Si, pair made of an interstitial C atom and a substitutional Ga impurity (Cᵢ–Ga_Si), charge 0, C2v symmetry, local vibrational mode: the 2nd highest of 2, mainly a stretch of Ga-C by r2SCAN meta-GGA => fractional contribution of the defect's carbon atom to the kinetic energy of the mode 0.85, mode KE fraction on one Ga (1.90 Å from defect C) 0.09, fraction of the mode's kinetic energy on a Si atom 1.82 Å from the defect's C atom (larger fraction of 2 such atoms) 0.03, fraction of the mode's kinetic energy on a Si atom 1.82 Å from the defect's C atom (smaller fraction of 2 such atoms) 0.03, angle between ⟨100⟩ and the displacement of the defect C atom 0 degrees